We ran r²SCAN on the (110) surface of Bi2PdO4 (P4/ncc) and found that its specific surface energy is 0.64 J m⁻².
When the (01-18) surface plane of CuPt-ordered GaAs<sub>0.5</sub>P<sub>0.5</sub> is calculated with r2SCAN+rVV10, the specific surface energy is 0.94 J m⁻².
When the (11-22) surface plane of SrNi<sub>2</sub>F<sub>6</sub> (P-31m, no. 162) is calculated with r²SCAN, the specific surface energy is 0.70 J m⁻².
We ran r2SCAN+rVV10 on the (121) surface plane of Ca<sub>2</sub>SiSe<sub>4</sub> (Pnma, no. 62) and found that its specific surface energy is 0.60 J m⁻².
We ran r2SCAN+rVV10 on the (10-12) surface plane of CsPrS<sub>2</sub> (P6<sub>3</sub>/mmc, no. 194) and found that its specific surface energy is 0.61 J m⁻².
When the (11-21) surface plane of Sc<sub>3</sub>CuGa<sub>2</sub> (P-3m1, no. 164) is calculated with r²SCAN, the specific surface energy is 1.46 J m⁻².
When the (111) surface plane of K<sub>3</sub>SbS<sub>3</sub> (P2<sub>1</sub>3, no. 198) is calculated with r2SCAN+rVV10, the specific surface energy is 0.40 J m⁻².
We ran r2SCAN+rVV10 on the (001) surface plane of CaCd<sub>3</sub>Se<sub>4</sub> (I-42m, no. 121) and found that its specific surface energy is 0.57 J m⁻².